First-principles data

Task: estimate the DFT (PBEsol) result for intermetallic PtAl5 (P-3m1).
Answer: volume per atom 15.8 Å^3/atom